Computed values

r2SCAN predicts that the Σ59 (553)[1-10] symmetric tilt grain boundary in rock-salt ZrN (remark: not checked against measurements) has a work of separation relative to the crystal's relaxed free surfaces of 3.03 J m-2 and a W_sep (perfect crystal, cleaved on the boundary planes) of 5.22 J m-2.
rev-vdW-DF2//r2SCAN+rVV10 gives the reaction Si* + F* + SiH4(g) → SiH* + SiH3F(g) at a top Si atom (originally bonded to 3 O and 1 F) on amorphous SiO2 with 4.1×10¹⁴ F atoms/cm² (A = 1.45 nm² per surface cell) (remark: not checked against measurements; one patch of a glass that a learned potential made) a reaction energy of the ligand's uptake of 0.21 eV.
PBEsol gives SrTiO3 perovskite ((110) film, -0.5% epitaxial strain, P1 structure) (remark: not checked against measurements; its symmetry isn't settled) an ω_min of the optical phonons at Γ (20-atom cell, nonanalytic term excluded) of 23 cm⁻¹ and a highest Γ-point optical phonon frequency (20-atom cell, without LO-TO splitting) of 825 cm⁻¹.
scalar-relativistic PBE0 predicts that a two-atom system of uncharged Mg and Ba in free space (ΔE = E_pair − ΣE_atom, lowest electronic state identified) (remark: not checked against measurements) has an interatomic potential energy U(r) at r = 0.2 Å of 11528.2 eV, an interatomic potential energy U(r) at r = 0.25 Å of 7119.1 eV, an interatomic potential energy U(r) at r = 0.3 Å of 4739.8 eV, an interatomic potential energy U(r) at r = 0.35 Å of 3271.6 eV, an interatomic potential energy U(r) at r = 0.4 Å of 2302.6 eV and an interatomic potential energy U(r) at r = 0.45 Å of 1667.0 eV.
rev-vdW-DF2 predicts that F adatom on Mo(321) precovered with 7.2 F atoms per nm² (lateral cell area: 1.11 nm²) (remark: this method missed its lab check on clean surfaces) has a binding energy to the surface (negative if bound) of -5.20 eV and a change in adsorption energy relative to the clean surface (positive = weaker binding) of 0.61 eV.
HSE06 ΔSCF on r2SCAN geometries predicts that Sb(Si)–C(i) in diamond cubic Si (charge +1, atom: Sb with 4 Si at 2.57 to 2.69 Å, part of the defect) (remark: such values missed their lab check, which had only other elements; one k-point can split like atoms by about 0.3 eV) has a ΔEB(Sb 3d) relative to Sb_Si (q = +1) of -0.05 eV.
LDA gives rocksalt MgO with 2 Mg replaced by Be in a supercell of 16 formula units (single SQS, (111) film under +2% biaxial strain, space group P1, pseudocubic axes a ≤ b ≤ c) (remark: not checked against measurements; includes local shifts around the defects) a mean polar displacement Δ_Mg along a of 0.027 Å, a mean Mg polar displacement along the b axis of 0.028 Å, an average polar shift of Mg in the c direction of 0.014 Å and a polarization P from ionic displacements and formal charges of 20.4 μC cm⁻².
r2SCAN predicts that wurtzite GaN doped with 16.7% B on the cation sites (zero stress, one Ga40B8N48 special quasirandom structure (SQS)) (remark: not checked against measurements; functionals disagree widely) has a piezoelectric coupling coefficient kt^2 of 0.0 %.
HSE06 predicts that interstitial H in zinc-blende BP in F-43m (remark: not checked against measurements) has a q_max (stable charge states) of 1 e and a lowest thermodynamically stable charge state of -1 e.
LAK ΔSCF on r2SCAN geometries predicts that a Ga atom (neighbours O at 1.82, 1.83, 1.98, 1.98 and 2.15 Å; nearest metal In at 3.03 Å; 2.52 Å from the defect) at interstitial H (charge +1; as a hydroxyl; nearest metals Ga at 2.5 Å, In at 2.7 Å, In at 2.8 Å, Ga at 3.1 Å and In at 3.1 Å) in a-InGaZnO4 (remark: not checked against measurements; a learned potential made the glass; without the cell's charged background, about 0.2 eV higher per unit of positive charge) has a Ga 2p core-level binding energy shift relative to the Ga average in the defect-free film of 0.26 eV.
PBE0-D3(BJ) predicts that the gas-phase reaction CH3CH2CH2CH2CH3 → CH3CH2CH2CH2 + CH3 (remark: not checked against measurements) has a ΔH_rxn at 298 K of 363.6 kJ/mol and a ΔS_reaction (T = 298 K, P = 1 bar) of 182 J/(mol K).
r2SCAN-D4//ωB97X-D3(BJ) gives the gas-phase silylation reaction Nb(CH3O)5 + Si2H6 → Nb(CH3O)4(SiH3) + SiH3OCH3 (remark: not checked against measurements) a heat of reaction ΔH at 298 K of 35.5 kJ/mol.
DD-r2SCAN gives v(O)–H(i) in tetragonal HfO4Si in I41/amd, no. 141 (minimum-energy configuration at every charge state) (remark: a doubtful electronic state; not checked against measurements) a charge-state -2 relaxation volume, Fermi level pinned to the valence band edge of 2.0 Å³ and a relaxation volume ΔV_rel of the -2 charge state, Fermi energy at the conduction band edge of -5.8 Å³.
HSE06 ΔSCF on r2SCAN+rVV10 geometries gives a C atom (in C9H24HfN3; bonded to 2 H, N and C; one of 3 alike) of the adsorbed product of the step Hf(NEtMe)4 → Hf(NEtMe)3* + NEtMe* on bare, unpassivated (-111) surface of the monoclinic polymorph of HfO2 (surface concentration Γ = 0.76 nm⁻²) (remark: its lab check passed, but had no case like this; the product may have lower forms) a C 1s binding energy (referenced to the vacuum level of the adsorbate-free surface, calibrated to one measured line) of 291.02 eV.
r2SCAN+rVV10 gives the reaction Si-H + HBr → Si-Br + H2 of one molecule with one Si-H bond in amorphous SiCN:H dielectric whose H atomic fraction is 39% (represented by Si36N22C28H54) (at one 1.5 Å bond picked as typical, with the attacked Si bonded to 1 H, 1 N and 2 C, and the leaving H to 1 Si, with the molecule beside it, before it reacts) (remark: the glass is a bond-switching model) an attacked-Si Bader charge of 2.77 e, a Bader charge of the leaving hydrogen of -0.67 e, a Bader charge on the Br atom of the molecule of -0.22 e and a net Bader charge on the transferring H of 0.19 e.
ωB97X-D3(BJ) predicts that gaseous TaMe4⁻ (triplet, anion of: tetramethyltantalum) has a zero-point vibrational energy of 3.662 eV.
ωB97X-D3(BJ) gives the bimolecular gas-phase exchange NiCl2 + AlH3 → NiHCl + AlH2Cl a r_Ni–H (new bond in product 1) of 1.52 Å, a MBO of the newly formed Ni–H bond in product 1 of 0.96, a Hirshfeld partial charge on the Ni atom of the first product of 0.42 e, an Al–Cl internuclear separation for the new bond in the second-listed product of 2.10 Å, a Mayer bond order between the newly bonded Al and Cl atoms in the second product of 1.18 and a Hirshfeld partial charge q(Al) in the second product of 0.52 e.
LAK on r2SCAN geometries gives an O atom (bonded to 4 In; 3.99 Å from the defect) at an O vacancy (charge +2; the missing O was bonded to 3 In and 1 Zn; nearest metals Zn at 2.1 Å, In at 2.2 Å, In at 2.8 Å, In at 2.9 Å and Ga at 3.1 Å) in amorphous oxide with a metal composition of In:Ga:Zn = 2:1:1 (remark: such values missed their lab check; a learned potential made the glass; includes a lasting rearrangement of the glass) a NQCC C_Q for ¹⁷O of -1.07 MHz.
PBEsol predicts that B on an interstitial site at the 90° (edge) 1/2⟨110⟩ dislocation in cubic Cu in Fm-3m, no. 225 (slip vector 1/2⟨110⟩ on (111), line sense along ⟨112⟩, one defect per 8.7 Å of dislocation length) has a dNN(B) in the bulk of 1.93 Å and a q_Löwdin(B), bulk of -1.51 e.
detailed balance with unit sticking on optB88-vdW//rev-vdW-DF2 gives SiCl3CH3 adsorbed on Ru/Si-terminated CsCl-type RuSi(110) (remark: the same calculation in rev-vdW-DF2 missed its lab check on binding energies) a lg(k_des/s⁻¹) at T = 200 °C of 11.1, a lg(k_des/s⁻¹) at T = 300 °C of 11.9 and a lg(k_des/s⁻¹) at T = 400 °C of 12.4.
transition-state theory on r2SCAN+rVV10 (no better than guessing on published processes) gives the initial uptake of tetrakis(tert-butoxo)hafnium with no inhibitor on clean Cu(111) vs. amorphous Ta2O5 with 4.7 OH/nm² (precursor partial pressure 10 Pa) (remark: this method missed its lab check on sticking probabilities; first steps on ideal surfaces, not a film's selectivity; one patch of a glass that a learned potential made; the slab has a lower form; this approach missed its lab check on selectivity; uptake on Ta2O5 may be too high) a log10[uptake rate on Cu(111) / uptake rate on Ta2O5] at 150 °C of 0.0 and a log10[uptake rate on Cu(111) / uptake rate on Ta2O5] at 250 °C of -1.0.
HSE06 on r2SCAN+rVV10 geometries gives orthorhombic antipolar ZrO2 (space group No. 61, Pbca) containing aluminum on 6.25% of its cation sites and charge-balancing oxygen vacancies on 1.56% of its O sites (polar-phase (111) in-plane lattice, ε∥ = -1%, this phase in its lowest-energy epitaxial orientation, single quasirandom Zr30Al2O63 supercell) (remark: not checked against measurements; the polar phase is strongly distorted) a highest occupied level relative to that of the polar Pca2_1 film, aligned at the anions of -0.04 eV and a CBM relative to the polar Pca21 film's CBM, anion-aligned of 0.08 eV.
a collision-limit estimate on PBE0-D3(BJ) gives the gas-phase reaction ZnCpMe → ZnCp + Me (remark: not checked against measurements) an upper bound on log10(k∞/s⁻¹) at 200 °C of -14.1, an upper bound on log10(k∞/s⁻¹) at 300 °C of -8.4 and an upper bound on log10(k∞/s⁻¹) at 400 °C of -4.4.
transition-state theory on CCSD(T)//PBE0-D3(BJ) gives the gas-phase reaction TiCp2Me2 + NH3 → TiCpMe2(NH2) + CpH (remark: not checked against measurements; the barrier from the reactants' complex may be much higher) a log10(k′/s⁻¹), with k′ the pseudo-first-order rate constant at 100 Pa co-reactant and 200 °C of -14.1, a log10(k′/s⁻¹), with k′ the pseudo-first-order rate constant at 100 Pa co-reactant and 300 °C of -11.1 and a log10(k′/s⁻¹), with k′ the pseudo-first-order rate constant at 100 Pa co-reactant and 400 °C of -8.9.
r2SCAN gives hexagonal AsCuLi2 in P63/mmc, no. 194 (structure optimized with r2SCAN) a product of bulk resistivity and electron mean free path for current along a, with constant mean free path of 47.3 ×10⁻¹⁶ Ω m², a resistivity–mean free path product for transport along c, constant-λ approximation of 164 ×10⁻¹⁶ Ω m² and a ρλ (constant λ, from direction-averaged σ) of 62.0 ×10⁻¹⁶ Ω m².
PBEsol on r2SCAN+rVV10 geometries predicts that Y-doped rutile TiO2 with 2 Y replacing Ti and 1 O vacancy per 8 formula units (epitaxial (110) film at +2% biaxial strain, lowest in energy of the configurations tested, Imm2, referred to ideal rutile axes, a ≤ b) (remark: not checked against measurements; for one orientation of the dopants) has a mean O Born charge Z* parallel to a of -2.63 e, an avg. O Born effective charge (BEC, bb component) of -2.63 e and an average Born effective charge of O along the c axis of -3.01 e.
harmonic transition-state theory on RPBE//rev-vdW-DF2 predicts that dissociation of adsorbed SiCl3 into SiCl2* and Cl* on Si-terminated CoSi2(111) has a log10 of the forward rate constant in s⁻¹ at 200 °C of 8.8, a log10 of the forward rate constant in s⁻¹ at 300 °C of 9.5, a log10 of the forward rate constant in s⁻¹ at 400 °C of 10.0 and a log10 of the backward rate constant in site⁻¹ s⁻¹ at 300 °C and unit coverages of 10.0.
PBEsol + a Boltzmann size-effect model gives cubic Ga3Lu in Pm-3m, no. 221 (Fuchs–Sondheimer p = 0, no grain-boundary scattering, averaged over orientations) (remark: not checked against measurements; its bulk resistivity comes from a calculation that missed its lab check) an electrical resistivity at T = 295 K for a square cross-section interconnect line with 5 nm width of 29.7 μΩ cm, an electrical resistivity at T = 295 K for a square cross-section interconnect line with 10 nm width of 20.5 μΩ cm, an electrical resistivity at T = 295 K for a square cross-section interconnect line with 20 nm width of 15.9 μΩ cm and an electrical resistivity at T = 295 K for a square cross-section interconnect line with 50 nm width of 13.2 μΩ cm.
optB88-vdW//rev-vdW-DF2 predicts that MoHCp2 adsorbed on Si-terminated Mo3Si(110) (remark: the same calculation in rev-vdW-DF2 missed its lab check) has an energy of formation from Mo(s), CH4(g) and H2(g) of 10.32 eV.
rev-vdW-DF2 predicts that the surface reaction Ti(NH)F(ads) + H(ads) → Ti(NH)(ads) + HF(ads) on N/Ti-terminated TiN(100) (remark: this method missed its lab check; freeing the products takes more than this barrier; a reactant or product has no intact minimum) has an activation energy relative to the separately adsorbed reactants of 2.27 eV.
harmonic transition-state theory on rev-vdW-DF2 predicts that dissociation of adsorbed SiClI into SiCl* and I* on Si-terminated TaSi2(10-12) (remark: this method missed its lab check on barriers; the surface itself rearranges) has a log10 of the backward rate constant in site⁻¹ s⁻¹ at 300 °C and unit coverages of 4.5.
LC-ωPBE-D3(BJ)/SMD//B3LYP-D4 predicts that HF-assisted hydrolysis of the Si–N bond in the silicon nitride cluster model SiF3-N(SiH3)2 in aqueous solution (extra explicit waters: 3, etchant: 1 M, mechanism: associative) (remark: this method missed its lab check; a structure keeps a stray imaginary mode) has a Gibbs free energy of the third intermediate (adduct) relative to the separated reactants at 25 °C of -29.4 kJ/mol.